Computed values

r2SCAN+U predicts that MnCr3(PO4)4 (Pm) has an electron density of states mass of 3.9 m_e, an effective density of conduction states at 300 K of 1.9e+20 per cm³, a distance to the next conduction band of its spin of 1.34 eV, a distance to the conduction bottom of the other spin of 1.25 eV, a hole mass of 3.3 m_e and a hole density of states mass of 2.3 m_e.

r2SCAN+rVV10 predicts that YAg2Cl5 (C2/c) has an electron density of states mass of 0.44 m_e, an effective density of conduction states at 300 K of 7.2e+18 per cm³, a distance to the next conduction band of 0.45 eV, a hole mass of 3.4 m_e, a hole density of states mass of 3.2 m_e and an effective density of valence states at 300 K of 1.5e+20 per cm³.